Simulation summary

nitrogen dangling bond with three Ga neighbours plus an added H atom, near the interface of Si3N4 grown on the polar faces of GaN, N-face GaN(000-1)/Si3N4, interface no. 2, 1.0 Å on the GaN side by hybrid DFT (HSE06) (remark: one site in one model; a lower structure may be missing; not checked against measurements) → Eb,H (positive if bound) w.r.t. interstitial H 4.9 Å into GaN at EF = EV(GaN) 1.03 eV, energy to release H into an interstitial site 4.9 Å into GaN, Fermi level mid-gap in GaN 2.40 eV, binding energy of H (positive for bound) referenced to the H interstitial 4.9 Å deep in GaN, EF at the conduction-band minimum of GaN 2.40 eV